Formula	Space group	System	Theory	Surface energy σ [J/m2]
columbite CaNb$_{2}$O$_{6}$	-	(1 1 0) slab, outermost layer O, subsurface O and Nb	r2SCAN	1.03
orthorhombic Ca$_{3}$MnN$_{3}$	Cmcm	(1 1 1) slab, outermost layer Ca, subsurface Ca and N	r2SCAN	1.20
monoclinic KGdW$_{2}$O$_{8}$	C2/c	(1 1 $\bar{2}$) slab, outermost layer 2 O, subsurface O	r2SCAN	0.74
tetragonal Sc$_{5}$MgCo$_{4}$	P4/mmm	(1 0 1) slab, outermost layer Co, subsurface Sc and Co	r2SCAN	1.82
TiSi2-type RuAl$_{2}$	-	(0 0 1) slab, outermost layer RuAl$_{2}$, subsurface RuAl$_{2}$	r2SCAN	2.07
orthorhombic La$_{2}$MgZnS$_{5}$	Cmc2$_{1}$	(0 1 0) slab, outermost layer S, subsurface Mg	r2SCAN	0.54
LaCoSi3	I4mm	(100) surface, ending in LaCoSi3 over LaCoSi3	r2SCAN	1.26
tetragonal Ag$_{2}$BeSnSe$_{4}$	I$\bar{4}$2m	(0 0 1) slab, outermost layer a half layer of Ag, subsurface 2 Se	r²SCAN+rVV10	0.52
black dioptase (CuSiO$_{3}$)	R$\bar{3}$	(10$\bar{1}$1) slab, outermost layer Cu, subsurface 2 O	r2SCAN	0.66
tetragonal La$_{9}$Ru$_{4}$In$_{5}$	I4/mmm	(0 0 1) slab, outermost layer 4 La, subsurface LaRu$_{4}$In$_{5}$	r2SCAN	0.86
rhombohedral Fe$_{3}$Al$_{13}$	R3c	(11$\bar{2}$0) slab, outermost layer a half layer of Al, subsurface 2 Al	r2SCAN	1.51
fluorite-type NiSi$_{2}$	-	(1 1 1) slab, outermost layer Si, subsurface Ni	r2SCAN	1.14